Calculated properties

m-zirconia, Cl–N defect pair (Cl$_{O}$–N$_{O}$), charge +3, spin 1/2, on the O site with 3 Zr at a mean 2.09 Å and the O site with 3 Zr at a mean 2.09 Å, about C1 symmetry, nucleus: Zr with 7 O at 2.03 to 2.28 Å, 3.1 Å from the atom with the most spin by DFT-HSE06 -> quadrupolar coupling constant of ⁹¹Zr -27.7 MHz, electric field gradient asymmetry parameter 0.65, spin-up minus spin-down electron count in the atom's Voronoi cell 0.011 electrons, s-projected spin magnetization within the atom's PAW sphere 0.003 electrons, local p-channel spin population (PAW-sphere projection) 0.001 electrons, integrated d spin density inside the atomic PAW sphere 0.006 electrons
HfZrO4 (Pc), Mg on Hf's site next to a vacancy of O, polar orthorhombic phase, Hf and Zr in alternate (001) planes, charge +1, spin 1/2, on the O site with 2 Hf and 1 Zr at a mean 2.11 Å, about C1 symmetry, nucleus: Zr with 7 O at 2.10 to 2.22 Å, 2.15 Å from the atom with the most spin by DD-PBE0 on HSE06 geometries (remark: this charge is never the stable one) -> quadrupolar coupling constant of ⁹¹Zr 13.6 MHz, spin-up minus spin-down electron count in the atom's Voronoi cell -0.012 electrons